DFT results

With PBEsol+D3, we obtain for hexagonal BaCdOSe in P63mc (remark: doubtful: it includes the strain energy of another functional's geometry) a ΔEf of -1.7 eV atom⁻¹.
Calculations on trigonal W2CrSi2C5 in P3m1 with DFT (PBEsol) yield a ΔEf of 0.3 eV atom⁻¹.
With PET-OMAD-S (machine-learned potential), we obtain for hexagonal Hf4GaC2Se in P-6m2 a ΔEf of -1.0 eV atom⁻¹.
With r2SCAN+SOC, we obtain for trigonal Hg4SSeTe2 in P3m1 a ΔEf of -0.2 eV atom⁻¹.
Calculations on In4PAs3 in Pm with DFT (PBEsol) yield a ΔEf of -0.2 eV atom⁻¹.
With DFT (PBEsol), we obtain for KZn2Cd2As3 in R-3m a ΔEf of -0.2 eV atom⁻¹.
With r2SCAN meta-GGA, we obtain for rhombohedral SrAu2Cd in R-3m a ΔEf of -0.6 eV atom⁻¹.
With vdW-DF3-opt2, we obtain for trigonal ScZn2 in P-3m1 a ΔEf of -0.3 eV atom⁻¹.
With PET-OMAD-S (machine-learned potential), we obtain for Zr4GaGeC2 in P-6m2 a ΔEf of -0.9 eV atom⁻¹.
With r2SCAN meta-GGA, we obtain for InGa2AsSb2 in I-4m2 a ΔEf of -0.2 eV atom⁻¹.
With DFT (PBEsol), we obtain for cubic IrPt in Pm-3m a ΔEf of 0.4 eV atom⁻¹.
Calculations on tetragonal LiAgB2O4 in I-4 with DFT (PBEsol) yield a ΔEf of -1.9 eV atom⁻¹.
Calculations on tetragonal MgPbC4N4S4 in I-4 with r2SCAN+rVV10+SOC yield a ΔEf of -0.2 eV atom⁻¹.
With AM05, we obtain for Sr2LaNbO6 in C2/m a ΔEf of -3.2 eV atom⁻¹.
With r2SCAN meta-GGA, we obtain for rhombohedral Ga3Al2P3N2 in R3m a ΔEf of -0.5 eV atom⁻¹.
Calculations on monoclinic In2B2AsBi3 in C2 with r2SCAN meta-GGA yield a ΔEf of 0.3 eV atom⁻¹.